Simulation summary

monoclinic V2Se3 (No. 11) / r²SCAN / length of lattice vector a 6.417 angstrom / lattice constant b 3.358 angstrom / c lattice constant 8.867 angstrom
tetragonal ordered PbS0.5Se0.5 (No. 141) / r²SCAN / length of lattice vector a 6.081 angstrom / c lattice constant 12.15 angstrom / ρ_calc 7.768 g cm⁻³ / average distance from each atom to its closest neighbor 2.984 angstrom / minimum atomic pair distance r_min 2.964 angstrom
orthorhombic Mg2OS (No. 59) / HSE / length of lattice vector a 3.526 angstrom / lattice constant b 3.989 angstrom / c lattice constant 7.852 angstrom
monoclinic InAg2Se2S (No. 9), Sn incorporated on the In sublattice, 1 out of 6 / r²SCAN / length of lattice vector a 7.252 angstrom / lattice constant b 12.70 angstrom / c lattice constant 7.174 angstrom / average distance from the dopant site to its 4 nearest neighbors 2.536 angstrom / volumetric strain based on volume per atom 0.372 %
orthorhombic BiAl2SbO8 (No. 65) / r²SCAN / length of lattice vector a 6.376 angstrom / lattice constant b 6.483 angstrom / c lattice constant 6.193 angstrom
BiSb3Se4Te2, As incorporated on the Te sublattice (next to 1 Bi and 5 Sb) in a sheet, 1 out of 4 / r²SCAN / length of lattice vector a 4.084 angstrom / lattice constant b 7.224 angstrom / distance between the outermost atomic planes 7.294 angstrom / average distance from the dopant site to its 6 nearest neighbors 3.091 angstrom / relative variation of the area per atom -1.448 %
CaPtAl, (10-10) film, about 12 Å thick (on the ordered crystal's own axes) / GGA-PBEsol / length of lattice vector a 4.287 angstrom / lattice constant b 6.840 angstrom / average distance from each atom to its closest neighbor 2.675 angstrom / distance between the outermost atomic planes 10.89 angstrom
Ca2YAu2AgIn3 (Cm), Hf substituting for Ca, 1 in 6 / r²SCAN / length of lattice vector a 7.907 angstrom / lattice constant b 13.68 angstrom / c lattice constant 3.797 angstrom / average distance from the dopant site to its 11 nearest neighbors 3.123 angstrom / volumetric strain based on volume per atom -2.051 %